DFT results

Calculations on a V_O–NH complex near the m-HfO2(001)/a-SiO2 interface (z = 0.7 Å into m-HfO2, with z = 0 at interface 1) with TASK (remark: one site in one model; a metastable level in HSE06; the same calculation in HSE06 missed its lab check) yield a height of the +2/+1 charge-state transition level above the valence band maximum of monoclinic HfO2 of 1.50 eV, a height of the +1/0 charge-state transition level above the valence band maximum of monoclinic HfO2 of 1.48 eV and a height of the 0/-1 charge-state transition level above the valence band maximum of monoclinic HfO2 of 4.49 eV.